{"compound": "C8H8F4I2N2", "space_group": "P21/c, No. 14", "method": "r2SCAN", "r2SCAN band gap without spin-orbit coupling [eV]": 4.01}
{"compound": "Ba2NF", "space_group": "R3m, No. 160", "method": "r2SCAN", "r2SCAN band gap without spin-orbit coupling [eV]": 1.73}
{"compound": "C12H10ClNO2Ru", "space_group": "P-1", "method": "r2SCAN", "r2SCAN band gap without spin-orbit coupling [eV]": 2.48}
{"compound": "KBa3TaO6", "space_group": "R-3c, No. 167", "method": "r2SCAN", "r2SCAN band gap without spin-orbit coupling [eV]": 3.99}